Computed values

According to ωB97M-V/SMD//B3LYP-D4, hydrolytic Si–N scission mediated by aqueous H$_2$SO$_4$ in a SiF$_3$-NHSiH$_3$ cluster representing silicon nitride (1 M pre-complexed etchant, +3 explicit H2O, associative route) (remark: this method missed its lab check) has a G(first intermediate, adduct) − G(separated reactants) at 25 °C of 39.0 kJ mol⁻¹, a ΔG of TS2 vs. separated reactants (H transfer, 25 °C) of 39.3 kJ mol⁻¹, a free energy of intermediate 2 (an adduct) with respect to the isolated reactants at 25 °C of -5.9 kJ mol⁻¹, a ΔG(TS3) vs. separated reactants (Si–O formation, H transfer, 25 °C) of 15.8 kJ mol⁻¹ and a ΔG(separated reactants → adduct IM3) at 25 °C of -22.7 kJ mol⁻¹.
According to LC-ωPBE-D3(BJ)/SMD//B3LYP-D4, the oxidation of the Ge–Si bond in the SiGe cluster model GeH$_2$F-SiH$_3$ by HO$_2$⁻ in water (stepwise oxidative pathway, 1 M etchant, 3 added explicit waters) (remark: this method missed its lab check) has a G(first intermediate, adduct) − G(separated reactants) at 25 °C of 18.9 kJ mol⁻¹, a Gibbs energy of the second intermediate relative to the separated reactants, with the bond intact, 25 °C of 9.9 kJ mol⁻¹, an I3 Gibbs energy relative to the reactant asymptote, bond broken with nothing substituted in its place, 25 °C of 21.3 kJ mol⁻¹, a Gibbs energy of the fourth transition state relative to the separated reactants (Ge-O forms and O-O breaks, 25 °C) of 52.1 kJ/mol and a relative free energy of the product complex (PC) at 25 °C, with the sum of the isolated reactants set to zero of -461.0 kJ mol⁻¹.
According to LC-ωPBE-D3(BJ)/SMD//B3LYP-D4, the aqueous cleavage of the Si-N bond of SiCl(OH)2-NHSiH3 (a cluster model of nitride with leftover Cl) by F⁻ (3 additional explicit H₂O, etchant at 1 mol L⁻¹, associative reaction path) (remark: this method missed its lab check) has a G(first intermediate, adduct) − G(separated reactants) at 25 °C of -2.1 kJ mol⁻¹, a ΔG of TS2 vs. separated reactants (H transfer, 25 °C) of 64.4 kJ mol⁻¹, a free energy of intermediate 2 (an adduct) with respect to the isolated reactants at 25 °C of 60.5 kJ mol⁻¹ and a TS3 free energy vs. free reactants (Si-N bond rupture, 25 °C) of 72.8 kJ mol⁻¹.